Within PBEsol on rescaled r2SCAN geometries, a freestanding 0.64-nm-thick (100)-oriented thin film of titanium(III) nitride (TiN) (No. 225) (3-atomic-layer slab, ordered F adsorption on the top side at a coverage of 5.6 × 10¹⁴ atoms/cm², conduction along [011] at 300 K) (remark: not checked against measurements) is found to have a Sharvin conductance per unit width of 7.58 G₀/nm, a ballistic conductance per unit cross-sectional area of 0.931 ×10¹⁵ S/m², a (G_bal/A)/(G_bal/A)_bulk of 0.734, a (σ/τ)/(σ/τ)_bulk at equal constant τ of 0.645 and a G_bal/G_bal,clean along the same crystal direction of 0.779. the Cl⁻ + LaClBr⁺ ion-pair channel of gas-phase LaCl2Br under electron impact was studied in B2GP-PLYP-D3(BJ)//ωB97X-D3(BJ) (remark: not checked against measurements), where its thermochemical reaction threshold ΔE(0 K) equals 7.67 eV. Within one-shot HSE06 on r2SCAN+rVV10 orbitals and geometries, a free-standing (11-20) film of 2 cation layers cut from α (corundum, R-3c) Al2O3 (indexed on a 4.8 × 4.8 × 13.0 Å cell, bare) (remark: not checked against measurements; it may have no barrier to the lower form; only metastable; the k-mesh can miss a band edge) is found to have an electron affinity (EA) based on the bulk conduction band edge, averaged over the top and bottom surfaces of 1.10 eV. hydrogen interstitial (H_i) in a-In-Ga-Zn-O with In:Ga:Zn = 2:2:1 (model 7 (168 atoms/cell)) was studied in HSE06 + transition-state theory with r2SCAN prefactors (remark: a learned potential made the glass; the activation energy is too high, to judge by measurements), where its diffusion activation energy of the defect (charge state +1, 100–400 °C) equals 1.19 eV and its lg(D0 / cm² s⁻¹), charge state +1, Arrhenius fit over 100–400 °C equals -1.4. Within PBEsol, the band of the rock of CH3 bonded to Si (the highest in wavenumber of 3 such; 3 modes per cell) at the reacting site after the step O-H* + SiMe3(NMe2) → O-SiMe3* + HNMe2 on hydroxylated (0001) face of wurtzite-phase ZnO with bridging OH at an areal density of 5.6 nm⁻² (in-plane cell area of 1.1 nm²) (remark: not checked against measurements; the slab has an unscreened polarization field; the product may have lower forms) is found to have an IR band intensity per simulation cell (electric field along the surface normal) of 5.0 km/mol. the gas-phase dissociative electron attachment e⁻ + As(vinyl)3 → As(vinyl)2 + C2H3⁻ was studied in PBE0-D3(BJ)//ωB97X-D3(BJ) (remark: not checked against measurements), where its thermochemical reaction threshold ΔE(0 K) equals 2.23 eV. Within r2SCAN+rVV10, the band of the bend of OH bonded to Si (mixed with the Si-O stretch of OH bonded to Si; the higher in wavenumber of 2 such; 4 modes per cell) at the reacting site after the step Hf-O-H* + HfCl4 → Hf-O-HfCl3* + HCl (earlier: HfCl4 binds at O-H and loses Cl as HCl, then H2O replaces the grafted group's Cl with OH, releasing HCl (three times)) on alpha-cristobalite SiO2 (101) surface carrying 4.9 × 10¹⁴ single silanols/cm² (in-plane cell area of 1.6 nm²) (remark: such values missed their lab check in r2SCAN+rVV10; the product may have lower forms) is found to have an intensity-weighted centroid of the harmonic frequencies of 919 cm-1 and a harmonic frequency with H replaced by D of 720 cm-1. Within ωB97M-V/C-PCM//B3LYP-D4 with no outer waters, the exchange reaction H2O2 + [WO3(OH)]⁻ ⇌ H2O + [WO2(O2)(OH)]⁻ in aq. solution (ligand, in any protonation state: peroxide) (remark: not checked against measurements, and ωB97M-V/SMD's mean absolute error on binding constants is 8.1 log units) is found to have a base-10 logarithm of the equilibrium constant at 25 °C of 6.1. Within r2SCAN with semicore states, an O atom (bonded to 1 Ga and 2 Zn at 1.79 to 2.05 Å) in a-InGaZnO4 (defect-free, melt-quenched sample 3) (remark: such values missed their lab check; a learned potential made the glass; the sign means little, as η is near 1) is found to have an electric quadrupole coupling constant C_Q of the O-17 nucleus of 4.45 MHz. The reaction Si-H* + Hf(MeCp)2Me2 → Si-Me* + HfH(MeCp)2Me (Hf(MeCp)2Me2 = dimethylbis(methylcyclopentadienyl)hafnium) on H-capped silicon (100)-(2×1) surface, one H on each atom of the dimers (in-plane cell area 1.18 nm², pressure of the gas 10 Pa) was studied in transition-state theory on HSE06-D3(BJ)//r2SCAN+rVV10 (remark: r2SCAN+rVV10 missed its lab check on sticking probabilities; crowded by its periodic images; with estimated vibrations), where its decadic logarithm of the rate coefficient in s⁻¹ for reaction out of the adsorbed state at 250 °C equals 0.8. the reaction Ir(EtCp)(cod)* + O* → Ir(cod)* + cyclo[C(CH2CH3)(O)CHCHCHCH]* on Ir(111) precovered with 5.0 O per nm² (1.61 nm² cell, cod: 1,5-cyclooctadiene) was studied in RPBE//rev-vdW-DF2 (remark: only an estimate, as no saddle converged; the clean surface's cell may differ in width; DFT didn't follow the whole path; the clean surface's value is doubtful), where its ΔΔE_TS (covered − clean, each vs. gas phase) equals 1.66 eV. The reaction HfCl4 → HfCl3* + Cl* at a full inhibitor layer of benzaldehyde (bound by benzaldehyde → C7H5O* + ½ H2; 2.5 per nm²), less one molecule per cell, on clean ruthenium (0001) surface (in-plane cell area 1.57 nm², pressure of the gas 10 Pa) was studied in transition-state theory on optB88-vdW//r2SCAN+rVV10 (remark: not checked against measurements; an unconfirmed saddle; other bonds change too; the inhibitors move aside, over an unknown barrier; the product can fall back, so it assumes a further step that takes 1 s; with estimated vibrations), where its log10 of net reaction events per site per second at 150 °C, disregarding competing reactions equals 3.6, its log10 of net reaction events per site per second at 250 °C, disregarding competing reactions equals 3.0 and its log10 of net reaction events per site per second at 350 °C, disregarding competing reactions equals 0.7. A Zn atom (bonded to 4 O; 3.32 Å from the defect) at interstitial H (charge +1; as a hydroxyl; nearest metals Zn at 2.5 Å, Zn at 2.7 Å, Zn at 2.8 Å, Ga at 2.8 Å and Ga at 3.1 Å) in amorphous Ga-Zn oxide (Ga:Zn = 1:2) was studied in r²SCAN (remark: not checked against measurements; a learned potential made the glass; includes a lasting rearrangement of the glass; without the cell's charged background, about 0.2 eV higher per unit of positive charge; with the core hole its sign may differ), where its Zn 1s XPS binding energy shift (initial-state approximation) referenced to the mean of all Zn sites in the defect-free film equals 0.16 eV and its change in the atom's initial-state Zn 1s binding energy on introducing the defect equals -0.04 eV. Hg on Hf's site in monoclinic HfO2 (P21/c) (net spin 1 μB at charge -3 and 0 μB at charge -4, in a metastable form at charge -3) was studied in r²SCAN (remark: one charge is never the lowest (negative U); it has rearranged away from the named sites; such energies were too low in their lab check), where its Eem for electron capture at q = -3 (vertical, if radiative) equals 0.09 eV and its E_opt (vertical), electron photoionization to the conduction band from charge -4 equals 2.76 eV. Within LAK on r2SCAN geometries, an O atom (bonded to 3 In and 1 Ga at 1.87 to 2.27 Å) in amorphous In-Ga-Zn oxide (In:Ga:Zn = 3:2:1) (defect-free, quenched sample 1) (remark: such values missed their lab check; a learned potential made the glass; the sign means little, as η is near 1) is found to have an electric quadrupole coupling constant C_Q of the O-17 nucleus of -3.17 MHz. Within r2SCAN on r2SCAN+rVV10 geometries, the reaction Si-N + HF → Si-F + H-N of one molecule with one Si-N bond in Si2N2O (amorphous) (single typical site: bond length 1.75 Å, Si under attack with 4 N neighbors, departing N with 3 Si neighbors and angles to the bond of 109° and 121°) (remark: barely checked against measurements; a learned potential made the glass; probably about 0.2 eV too low, to judge by coupled cluster on molecules; the attacked bond doesn't fully break) is found to have an E(TS) − E(free molecule) − E(empty glass) of 1.68 eV and a barrier to reaction from the molecule's energetically most favourable state beside the bond of 1.92 eV. Within DD-RSH-CAM, an Y(Al) center in Al7BN8 (No. 8) (chemically ordered alloy, 4b site, 4 N neighbors, mean bond length 1.90 Å) (remark: the carriers may be the host's own; a further charge may be stable) is found to have a lowest stable charge state of -2 e. the second transition state in the aqueous cleavage of the Si-C bond of Si(OH)3-CH2SiH3 (a cluster model of SiC or SiCO) by H3PO4 (3 further explicit waters, etchant at 1 mol/L, dissociative path; at this point: Si-C breaks and H transfer) was studied in B3LYP-D4/C-PCM, where its Si–C distance to the leaving group equals 2.887 Å and its unsigned wavenumber of the imaginary mode equals 637 cm-1. Within ωB97M-V//ωB97X-D3(BJ), the gas-phase electron-impact dissociative ionization e + ZrOI2 → ZrI2⁺ + O + 2e (remark: not checked against measurements) is found to have a thermochemical reaction threshold ΔE(0 K) of 14.64 eV. interstitial H near the interface of SiO2 on Si(001) under 1.5% biaxial compression (8.3 Å into the Si from interface 1, bonded to 2 Si at charge +1, bonded to 1 Si at charge -1) was studied in r²SCAN (remark: one site in one model; the same calculation in HSE06 missed its lab check), where its E(+1/-1) − EV, with EV of Si equals 0.45 eV. Within DD-r2SCAN, a F(i) center in m-zirconium(IV) oxide (total magnetic moment 2 μB for q = +1 and 1 μB for q = 0, metastable configuration at q = +1) (remark: the same atoms are lower as another defect; the carrier changes its orbital on the way; the host also self-traps holes; from an extrapolated curve; such barriers missed their lab check, and real ones can be far lower) is found to have a ΔEb for hole capture, q = 0 (classical, from potential energy curves along the configuration coordinate) of 0.05 eV. A freestanding 0.63-nm-thick (100)-oriented thin film of molybdenum (Mo) (No. 229) (4-atomic-layer slab, ordered F adsorption on the top side at a coverage of 10.1 × 10¹⁴ atoms/cm², conduction along [001] at 300 K) was studied in PBEsol on rescaled r2SCAN geometries (remark: not checked against measurements), where its ballistic electrical conductance per unit width with a rigid -0.2 eV shift of the Fermi level equals 8.25 G₀/nm, its ballistic electrical conductance per unit width with a rigid -0.1 eV shift of the Fermi level equals 7.57 G₀/nm, its ballistic electrical conductance per unit width with a rigid +0.1 eV shift of the Fermi level equals 7.30 G₀/nm and its ballistic electrical conductance per unit width with a rigid +0.2 eV shift of the Fermi level equals 7.45 G₀/nm. The reaction Ge-H* + PH3 → Ge-PH2* + H2 on H-capped germanium (100)-(2×1) surface, one H on each atom of the dimers (A = 1.28 nm² per cell) was studied in rev-vdW-DF2//r2SCAN+rVV10 (remark: not checked against measurements), where its final-state energy with products adsorbed, relative to reactants at infinite separation equals -0.39 eV, its energy of the separated products relative to the separated reactants equals -0.37 eV and its by-product desorption energy equals 0.02 eV. Within scalar-relativistic PBE0, the Fe–Pt pair (neutral atoms, isolated) (lowest electronic state found, head-on collision, vs. center-of-mass energy) (remark: not checked against measurements; lacks spin-orbit coupling, which matters here) is found to have a minimum approach distance at an energy of 1 eV of 1.733 Å, a minimum approach distance at an energy of 3 eV of 1.664 Å, a minimum approach distance at an energy of 10 eV of 1.517 Å, a minimum approach distance at an energy of 30 eV of 1.319 Å and a minimum approach distance at an energy of 100 eV of 1.074 Å.